Calculated properties

Q: What does HSE06 give for chalcopyrite CuGaSe$_2$ (ε_[100] = -0.8%, uniaxial)?
A: The calculated smallest direct gap is 1.369 eV, the energy relative to the unstrained cell is 0.240 meV/atom and the uniaxial stress, positive in tension is -0.432 GPa.
In experiments on unstrained CuGaSe2 (chalcopyrite, I-42d), the band gap is 1.68 eV (300 K).

Q: What does DD-r2SCANH give for InAl$_3$PAs$_3$ (Pmm2) (ε_[010] = -3%, uniaxial)?
A: The calculated band gap is 1.88 eV.

Task: estimate the r2SCAN result for Pb$_3$SnO$_6$ (R$\bar{3}$) (+2% strain along [11$\bar{2}$0], no Poisson relaxation).
Answer: energy relative to the unstrained cell 3.472 meV/atom and uniaxial stress, positive in tension 3.783 GPa

Task: estimate the r2SCAN result for CaLaCu$_4$ (Imm2).
Answer: lowest optical phonon at the zone centre (negative if imaginary) 79.55 cm⁻¹

Q: What does HSE12s give for TaMo$_5$ (P2/m)?
A: The calculated band gap is 0.00 eV.

Task: estimate the PBEsol result for orthorhombic Bi$_2$SiO$_5$ (Cmc2$_1$) (-1% isotropic strain within the (100) plane).
Answer: energy relative to the unstrained cell 1.291 meV/atom and mean in-plane stress, positive in tension -1.512 GPa

Q: What does r2SCAN give for 15R-ZnS?
A: The lattice constant a is 3.807 Å, the lattice constant c is 46.80 Å, the density is 4.131 g/cm³, the mean distance to the nearest neighbour is 2.334 Å, the shortest distance from S to its first shell of neighbours is 2.332 Å and the longest distance from S to its first shell of neighbours is 2.338 Å.
As measured, ZnS (R3m) has a = 3.82, c = 46.8 Å (15R, hexagonal axes). As measured, ZnS (phase not stated) has a density of 4.079 g/cm³ (300 K).

Q: What does PBEsol+DMFT give for Ta$_3$Os$_2$RuFe$_3$Zn$_3$ (Imm2)?
A: The largest lasting moment of a d shell in the paramagnet is 0.669 μB, the largest instantaneous moment of a d shell is 1.838 μB and the mass enhancement of the quasiparticles is 1.512.

Task: estimate the r2SCAN result for Sc$_3$InN$_4$ (I4/mmm) (at p = 1.5 GPa).
Answer: lattice constant a 4.536 Å, lattice constant c 9.101 Å, density 5.421 g/cm³, mean distance to the nearest neighbour 2.242 Å, shortest distance from Sc to its first shell of neighbours 2.198 Å and longest distance from Sc to its first shell of neighbours 2.275 Å

Q: What does LDA give for Zn2SnGeN4 (I-4)?
A: The calculated smallest direct gap is 0.842 eV.

Q: What does r2SCAN give for WRh$_4$ (I4/mmm)?
A: The energy of formation is -0.07 eV per atom.

Q: What does PBEsol give for GaAl$_4$BP$_6$ (Cm) (remark: doubtful)?
A: The mean electronic relative permittivity is 9.511 and the long-wavelength refractive index (mean over directions) is 3.084.

Task: estimate the PET-OMat-S (machine-learned potential) result for Sr$_6$PtAg (Amm2) (remark: without LO-TO splitting).
Answer: top optical phonon 120 cm⁻¹

Q: What does LDA give for ZnNiP (P4/nmm)?
A: The density of states within about 0.2 eV of the Fermi level is 0.412 states/eV per atom.

Q: What does HISS give for NiAs-type NbS (ε_[1$\bar{1}$00] = +1%, uniaxial) (remark: without LO-TO splitting)?
A: The top optical phonon is 397 cm⁻¹.

Q: What does HSE06 give for CdZn$_5$S$_4$Se$_2$ (P3m1)?
A: The calculated band gap is 1.84 eV.